Computed values

| formula | space group | system | theory | remark | result |
|---|---|---|---|---|---|
| cubic ZrN | Fm-3m | shear plane (001), shear direction [100], remaining stresses zero | r2SCAN | - | lowest phonon frequency (over a small supercell's wavevectors without the translations, negative if imaginary, at 28% shear strain) 2.18 THz |
| hexagonal WC | P-6m2 | WC-type, equibiaxial tensile strain in the (11-20) plane, relaxed along the plane normal | r2SCAN | past the first instability in r2SCAN | lowest phonon frequency (over a small supercell's wavevectors without the translations, negative if imaginary, at 12% biaxial strain) 2.50 THz |
| Si3N4 | P31c | α-Si3N4-type structure, in shear on (0001) along [11-20], other stresses relaxed | r2SCAN | the indices depend on the axes' setting, which may be turned 180° about c from the usual one | lowest phonon frequency (of the zone-centre optical modes, negative if imaginary, at 35% shear strain) 4.78 THz |
| hexagonal Co | P6_3/mmc | shear plane (0001), shear direction [2-1-10], remaining stresses zero | PBEsol | - | lowest phonon frequency (over a small supercell's wavevectors without the translations, negative if imaginary, at 10.5% shear strain) 1.89 THz |
| orthorhombic NiAl3 | Pnma | Fe3C-type structure (c < a < b), (110)[001] shear, other stress components relaxed | r2SCAN | - | lowest phonon frequency (of the zone-centre optical modes, negative if imaginary, at 12.2% shear strain) 2.74 THz |
| cubic GaSb | F-43m | under equibiaxial tensile strain in the (110) plane, relaxed along the normal | r2SCAN | - | lowest phonon frequency (over a small supercell's wavevectors without the translations, negative if imaginary, at 14% biaxial strain) 1.10 THz |
| cubic AuAl2 | Fm-3m | fluorite, sheared on the (001) plane in the [110] direction, all other stresses relaxed to zero | r2SCAN | - | lowest phonon frequency (over a small supercell's wavevectors without the translations, negative if imaginary, at 7% shear strain) 1.55 THz; lowest phonon frequency (over a small supercell's wavevectors without the translations, negative if imaginary, at 10.5% shear strain) 1.38 THz |
| tetragonal NbAl3 | I4/mmm | D0₂₂, compression along [001] with every stress except the axial one relaxed | r2SCAN | - | lowest phonon frequency (over a small supercell's wavevectors without the translations, negative if imaginary, at 14% compressive strain) 2.23 THz |
| cubic NiSi2 | Fm-3m | CaF2-type, under uniaxial tensile stress along [111] | r2SCAN | - | lowest phonon frequency (over a small supercell's wavevectors without the translations, negative if imaginary, at 17.5% tensile strain) 2.40 THz; lowest phonon frequency (over a small supercell's wavevectors without the translations, negative if imaginary, at 25% tensile strain) 1.25 THz |
| hexagonal Hf | P6_3/mmc | tensile axis ∥ [10-10], all other σ_ij = 0 | r2SCAN | past the first instability in r2SCAN | lowest phonon frequency (over a small supercell's wavevectors without the translations, negative if imaginary, at 7.5% tensile strain) -0.81 THz; lowest phonon frequency (over a small supercell's wavevectors without the translations, negative if imaginary, at 12.5% tensile strain) -1.25 THz; lowest phonon frequency (over a small supercell's wavevectors without the translations, negative if imaginary, at 20% tensile strain) -1.40 THz |
| cubic InAs | F-43m | under uniaxial strain perpendicular to (110), in-plane lattice parameters fixed | r2SCAN | - | lowest phonon frequency (over a small supercell's wavevectors without the translations, negative if imaginary, at 21% tensile strain) 0.65 THz |
| tetragonal SiO2 | P4_12_12 | α-cristobalite, shear on (010) along [100], other stresses relaxed | r2SCAN | past the first instability in r2SCAN | lowest phonon frequency (of the zone-centre optical modes, negative if imaginary, at 56% shear strain) 1.42 THz |